Within MACE-MPA-0 (machine-learned potential), a (10-10)-oriented Pt6Ba2GeAs surface (R-3m) (7.7 Å slab) is found to have a surface energy γ of 0.94 J/m².
Within r2SCAN+D3(BJ)-ATM+SOC, GaNbZr (P4/nmm) is found to have a near-Fermi-level density of states (DOS, window half-width ≈ 0.4 eV) of 0.758 states/eV per atom.
A (110) film of PdNi4 (about 8 Å thick ({210} on the underlying cubic axes), with Co for the outermost Ni) was studied in PBEsol, where its average nearest-neighbor distance equals 2.400 angstrom, its thickness d from the bottommost to the topmost atom equals 6.894 angstrom and its distance from a substituted site to the nearest host atom in the film equals 2.345 angstrom.
V substituting for Cu in 2H-ScCuO2 (P63/mmc) (5.56% V) was studied in HSEsol (remark: doubtful), where its computed largest energy gap near the Fermi level equals 1.545 eV. In experiments on undoped ScCuO2 (phase not stated), the optical gap is 3.3 eV.